{"formula": "(101) surface of α-cristobalite SiO2 with 4.9 Q³ silanols/nm²", "case": "band of the torsion of OH bonded to Hf (one mode per cell) at the reacting site before the step Hf-O-H* + SiMe3(NMe2) → Hf-O-SiMe3* + HNMe2 (earlier: HfCl4 binds at O-H and loses Cl as HCl, then H2O replaces the grafted group's Cl with OH, releasing HCl (three times)), supercell cross-section 1.6 nm²", "xc": "rev-vdW-DF2", "remark": "not checked against measurements; less sure, as it couples to atoms that were held", "IR band intensity per simulation cell (electric field along the surface normal) [km/mol]": 21}